Computed values

- Na3N (sodium nitride) in Pnma, orthorhombic: r2SCAN lightness in the CIE L*a*b* color space 60, CIE 1976 a* coordinate 0.00, CIELAB yellow-blue coordinate b* -6, C*_ab 6
- ZrCuGeSb in P4/nmm: r2SCAN lightness in the CIE L*a*b* color space 76, CIE 1976 a* coordinate -2, CIELAB yellow-blue coordinate b* 4, C*_ab 5
- SrAg2Al2 in I4/mmm, tetragonal: r2SCAN lightness in the CIE L*a*b* color space 87, CIE 1976 a* coordinate -1, CIELAB yellow-blue coordinate b* 7, C*_ab 7
- RhPt2 in Immm, orthorhombic: r2SCAN lightness in the CIE L*a*b* color space 89, CIE 1976 a* coordinate -1, CIELAB yellow-blue coordinate b* 3, C*_ab 3
- Ta5Ge3C in P63/mcm: r2SCAN lightness in the CIE L*a*b* color space 78, CIE 1976 a* coordinate -1, CIELAB yellow-blue coordinate b* 5, C*_ab 5
- HgCdTeS in R3m: r2SCAN+rVV10 lightness in the CIE L*a*b* color space 62, CIE 1976 a* coordinate -2, CIELAB yellow-blue coordinate b* -1, C*_ab 2
- LaScZn2 in P4/mmm, tetragonal: r2SCAN lightness in the CIE L*a*b* color space 80, CIE 1976 a* coordinate -1, CIELAB yellow-blue coordinate b* -5, C*_ab 5
- La2Pd3InSn4 in P-4m2, tetragonal: r2SCAN lightness in the CIE L*a*b* color space 77, CIE 1976 a* coordinate 1, CIELAB yellow-blue coordinate b* 3, C*_ab 3